Simulation summary

| crystal | system | theory | remark | areal number density of film Zr to electrode Ta contacts [per nm²] | minimum Zr(film)–Ta(electrode) interatomic distance d_min [angstrom] | average contact length d_avg from zirconium in the film to tantalum in the electrode [angstrom] |
|---|---|---|---|---|---|---|
| (001)-oriented polar orthorhombic Hf0.5Zr0.5O2 (space group Pca2_1) between short-circuited titanium-terminated TiN(111) electrodes | 8 cation planes thick, ordered alloy, rock-salt TiN strained to fit the film, abrupt single-domain model, polarization counted from cubic fluorite, with Ta in place of the metal of the electrode's first plane at its top interface, polarized toward the top interface, at the interface that the polarization points toward | r2SCAN+rVV10 | not checked against measurements | 12.6 | 2.90 | 3.23 |